1. Pa₇LiP₄S₁₂ (space group P1, #1): r²SCAN+rVV10 calculated least direct gap 0.99 eV
2. Na5LuW4O16 (space group C2/m): r²SCAN energy of formation -2.47 eV/atom
3. SnMgLa₂O₆ (space group R-3, #148): r²SCAN hole mass in the heaviest direction 2.66 mₑ, holes' distance to the next band at their edge 0.28 eV, electrons' least distance to the next band, among the states near their edge 0.00 eV, holes' least distance to the next band, among the states near their edge 0.08 eV, distance from the electrons' edge to the other spin's 0.00 eV, distance from the holes' edge to the other spin's 0.00 eV
4. CrMoP₂ (space group Imm2, #44): r²SCAN largest atomic moment 1.26 μB, magnetisation 0.00 T, size of the spin polarisation at Fermi level 0.0 %, lead of parallel spins over the best other order -18 meV per magnetic atom
5. SnTi₂O₆ (space group C2/m, #12): r²SCAN volume 11.7 Å³/atom
6. Co₄SrLiSi₄ (space group P4/mmm, #123): r²SCAN lowest optical vibration 85 cm⁻¹, highest vibration at Γ, without the longitudinal shift 455 cm⁻¹, root-mean-square frequency of the vibrations 286 cm⁻¹
7. SnLiBr₃ (space group R3c, #161): r²SCAN+rVV10 bulk modulus 16 GPa
8. LaSeCl (space group Pnma, #62): r²SCAN+rVV10 density-of-states mass of the electrons 0.65 mₑ, electron mass in the lightest direction 0.58 mₑ, electron mass in the heaviest direction 0.77 mₑ, electrons' distance to the next band at their edge 0.85 eV, density-of-states mass of the holes 1.12 mₑ, hole mass in the lightest direction 0.48 mₑ